Calculated properties

Calculations on a RhPt4Al5(101) slab (#83) (5.6 Å film) with r2SCAN+SOC (remark: doubtful: it includes the strain energy of another functional's geometry) yield a surface energy of 1.58 J m-2.
Calculations on a WPt2Ni2(001) slab (#12) (8.6 Å film) with r2SCAN+rVV10 (remark: doubtful: it includes the strain energy of another functional's geometry) yield a surface energy of 2.96 J m-2.